{"formula": "the reaction Rh(CH2CHCH2)2* + O* → Rh(CH2CHCH2)(CH2CHCH)* + OH* on Rh(211)", "xc": "harmonic transition-state theory on RPBE//rev-vdW-DF2", "log10 of the forward rate coefficient in s⁻¹ per surface site at 200 °C, for unit coverages of the reactants": -0.4, "log10 of the forward rate coefficient in s⁻¹ per surface site at 300 °C, for unit coverages of the reactants": 2.1, "log10 of the forward rate coefficient in s⁻¹ per surface site at 400 °C, for unit coverages of the reactants": 3.8, "log10 of the reverse rate constant in s⁻¹ at 300 °C, per site at unit coverages": -0.8}